DFT results

Calculations on Br_{Te} in Sc2AsTe (R-3m, No. 166) (site fraction 1/7) with DFT-r2SCAN yield a substitutional energy of 0.1 eV.

Calculations on In2Sr2O5 (C2/m, No. 12) with DFT-HSE06 yield an a-axis length of 11.64 Å, a lattice constant b of 4.100 Å, a c-axis lattice parameter of 6.703 Å, a density of 6.072 g/cm³, a mean nearest-neighbour distance of 2.218 Å and a lattice angle β of the conventional cell of 124.0 degrees.

Calculations on the PdCs2Sb2(010) surface (Cmcm, No. 63) (d_slab = 7.5 Å) with HISS (remark: doubtful: it includes the strain energy of another functional's geometry) yield a γ_surf of 0.2 J/m^2.

Calculations on ZrHfAsP (R3m, No. 160) with PET-OMat-S (machine-learned potential) yield a bulk modulus of 130 GPa.

Calculations on Sn3Ge4 (Cm) with DFT-PBEsol yield a density of states within about 0.4 eV of the Fermi energy of 0.112 states/eV per atom.

With DFT-r2SCAN, we obtain for BaAlGa3O7 (P63) a ΔE_f of -2.6 eV atom⁻¹.

With r2SCAN+SOC, we obtain for the AuAgS2(010) surface (C2/m, No. 12) (d_slab = 3.6 Å) a work function Φ of 6.0 eV.

Calculations on Si_{As} (site 2 of 2) in a sheet of As2O3 (site fraction 1/8) with DFT (LDA) (remark: doubtful) yield an ionization potential of 4.8 eV.

Calculations on the ZnRuO4(001) surface (P2/c, No. 13) (d_slab = 7.5 Å) with DFT-r2SCAN (remark: doubtful: the gap is so narrow that the bands may be crossed or inverted) yield a theoretical energy gap of 0.1 eV.

With DFT-PBEsol, we obtain for the AlScO3 perovskite(100) surface (Pnma, No. 62) (d_slab = 5.2 Å) an ionization potential of 5.9 eV.

With TM, we obtain for NiCu3Te4 (P-43m, No. 215) a density of states within about 0.4 eV of the Fermi energy of 0.691 states/eV per atom.

With HSEsol, we obtain for Ca2Pd6As3 (P-62m) a density of states within about 0.4 eV of the Fermi energy of 0.230 states/eV per atom.

With DFT-HSE06, we obtain for a neutral Ge vacancy (10-fold site) in ZrNi3Ge2Si2 (Pm) (32-atom cell, from the pure elements) (remark: doubtful: it includes the strain energy of another functional's geometry) a formation energy E_f of 0.5 eV.

Calculations on the NiPt2Fe3(100) surface (C2/m, No. 12) (d_slab = 19.2 Å) with GAM (remark: doubtful: it includes the strain energy of another functional's geometry) yield a γ_surf of 1.4 J/m^2.

Calculations on BiSbSeTe2 (P2/m, No. 10) with PET-OMAD-S+D3(BJ) (machine-learned potential) yield a V/N of 29 A^3/atom.

Calculations on a sheet of gray As (R-3m) (3 layers) with DFT (LDA) (remark: doubtful) yield a work function Φ of 4.6 eV. In experiments on As (R-3m), the work function is 4.79 eV (photoelectric).